- Si substituting for Al in amorphous Al$_{2}$O$_{3}$ sandwiched between Ru(0001) electrodes, distance to the outermost electrode plane 2.4 Å, interface 1, neighbours: 3 O, 2 Ru, sheet density 10.5×10¹³ cm⁻²: PBEsol (remark: one site in one model) electrons donated by the defect to the electrode (Bader) -0.17, silicon Bader charge 2.08 e